DFT results

monoclinic Cd4(NO3)F7 (Cm, #8); HSE06+D3; energy of formation: -1.73 eV per atom
orthorhombic CdZnSn2O6 (Ibca, #73); DFT-r2SCAN; volume: 12.4 Å³ per atom
rhombohedral La3ScO6 (R-3, #148); DFT-r2SCAN; bulk modulus: 130 GPa
LiPrSiO4 (I-4), interstitial H; DFT-r2SCAN (remark: 4f moments left out); binding energy of one added H atom: -2.53 eV; volume that one added H atom takes up: 2.6 Å³; change of the cell's net moment with one H atom added: 1 μB
tetragonal NbGe2 (I4/mmm, #139), non-spin-polarized; DFT-r2SCAN; bulk modulus: 151 GPa
tetragonal Ba2FeTiO6 (I4/mmm, #139), (211) face; DFT-r2SCAN; surface energy: 0.76 J/m²
TaW2Pt (P4/nmm); revTPSS; energy of formation: -0.12 eV per atom
monoclinic YHf5S8 (Cm, #8), (11-1) face, slab: large; the study of adsorption in BEEF-vdW (on RPBE's structures); spread of the adsorption energy of H over BEEF-vdW's ensemble: 0.13 eV
triclinic NaMn3Ti2Ta2O12 (P-1, #2); DFT-r2SCAN; bulk modulus: 201 GPa
Ca3Al2Ge3O12 (Ia-3d), interstitial Au; a hydrogen-like model (on r2SCAN's band mass) (remark: a hydrogen-like estimate); defect's donor level, below the conduction-band bottom: 0.06 eV
tetragonal Ta2Ru3Zn2 (I4/mmm, #139), (001) face; DFT-r2SCAN; surface energy: 1.26 J/m²
Ba3BeO3(O2) (Pmma); DFT-r2SCAN; density: 5.33 g/cm³; energy above competing phases: 134 meV/atom; cohesive energy: 5.16 eV/atom
B15PN16 (C2/m); HSE06+D3; net moment: 0.00 μB per atom
orthorhombic Zr2Ti19Al39 (Pmm2, #25); DFT-r2SCAN; volume: 16.0 Å³ per atom
tetragonal Ni2CuZn2Ga (P4/mmm, #123); DFT-r2SCAN; net moment: 0.00 μB per atom
Ta2WSb (P4/nmm); DFT-r2SCAN; energy of formation: -0.07 eV per atom
CaSiTe3 (R-3); r2SCAN+rVV10; volume: 32.0 Å³ per atom
cubic MgPt2Sn3 (Pn-3m, #224), (111) face; DFT-r2SCAN; surface energy: 0.83 J/m²
orthorhombic SrPt3O6 (Cmmm, #65); DFT-HSE06; calculated least direct gap: 0.95 eV
monoclinic Zr10C9 (C2/c, #15); DFT-r2SCAN; density: 6.46 g/cm³; energy above competing phases: 0 meV/atom; cohesive energy: 7.59 eV/atom; states at Fermi level: 0.22 per eV per atom
orthorhombic RuSbS (Pbca, #61); DD-RSH-CAM with spin-orbit coupling; calculated excess of the least direct gap over the band gap by DD-RSH-CAM: 0.00 eV
Tc5Si3 (I4/mcm); DFT-r2SCAN; volume: 13.3 Å³ per atom
rhombohedral LiScTe2 (R-3m, #166); r2SCAN+rVV10; volume: 25.8 Å³ per atom
tetragonal Pb3O2(OH)2·H2O (P4_2/nmc, #137), (101) face, against: GaAs; HSE06, as a correction to r2SCAN+rVV10; ionisation energy by HSE06: 5.58 eV; electron affinity by HSE06: 1.62 eV